DFT results

* YPd2Ge2 (I4/mmm, no. 139), uniaxial strain ε = +1% along [100]: DFT-r2SCAN volume per atom 18.3 Å³/atom
* Ni3CuAl2 (P3m1, no. 156): PET-OMat-S (machine-learned potential) volume per atom 12.3 Å³/atom
* In3N2P (P3m1), +1% uniaxial strain along [11-20]: HISS volume per atom 18.1 Å³/atom
* Sr2CaZn (P4mm, no. 99): MS-B86bl volume per atom 40.9 Å³/atom
* SbNO (Cc, no. 9), +0.5% equibiaxial strain in (001): MS2 volume per atom 20.0 Å³/atom
* TaNb2Ru6Pt3 (C2/m, no. 12): DFT-HSE06 volume per atom 14.5 Å³/atom
* ZnZr3O (Pm-3m, no. 221): PBEsol+U volume per atom 16.8 Å³/atom
* SrSnSO6 (P312): DFT-r2SCAN volume per atom 12.8 Å³/atom